DFT results

Compound & Space group & Case & Method & Remark & Result \\
\hline
(101) face of alpha-cristobalite SiO2 carrying 4.9 hydroxyls per square nanometre as single silanols & - & surface O atom (bonded to Si, and to Si of the adsorbate; 0.1 Å above the adsorbate-free surface's top heavy atom) beside the adsorbed product of the step O-SiH2I* + H2O → O-SiH2(OH)* + HI (earlier: SiH2I2 binds at O-H and loses I as HI), areal coverage of 0.61 per square nanometer & r2SCAN on r2SCAN+rVV10 geometries & the product may have lower forms & O Bader charge (ground state) -1.63 e; Bader charge on core-ionised O, counting the hole's positive charge -0.91 e \\
monoclinic hafnium(IV) oxide & - & tin dopant on a hafnium site next to a nitrogen interstitial defect, charge state -1, at the O site coordinated by 3 Hf at 2.04–2.14 Å & r2SCAN & - & QTAIM charge of a single O atom 1.4 Å away from the defect centre -0.87 e; QTAIM charge of a single O atom 2.2 Å away from the defect centre -1.28 e; QTAIM charge of a single O atom 2.5 Å away from the defect centre -1.30 e; mean Bader charge on 2 Hf atoms at 2.6 Å from the defect centre 2.59 e; QTAIM charge of a single O atom 2.7 Å away from the defect centre -1.34 e; QTAIM charge of a single O atom 2.9 Å away from the defect centre -1.34 e \\
amorphous Al2O3 with 7.2 OH per nm² & - & surface O atom (bonded to 2 H and Al; donating an H bond to Br; 0.1 Å below the adsorbate-free surface's top heavy atom) beside reacted HBr (split into Br (with no bond to the surface) and H (on O)), coverage 0.90 per nm² & r2SCAN on r2SCAN+rVV10 geometries & one small patch, and a learned potential made the glass; the surface is metastable, as it has a lower form; other products may be lower & O Bader charge (ground state) -1.40 e; Bader charge on core-ionised O, counting the hole's positive charge -0.89 e \\
ordered Hf0.5Zr0.5O2 & Pc & hafnium-site vacancy next to a hydrogen interstitial defect, polar orthorhombic phase, Hf and Zr in alternate (001) planes, charge -3, atom: O with 2 Zr at 2.04 to 2.16 Å and 1 Hf at 2.07 Å, 2.4 Å from the defect & r2SCAN & - & net Bader charge on O in the ground state -1.30 e; Bader charge difference Δq of O (defective minus pristine crystal) 0.04 e \\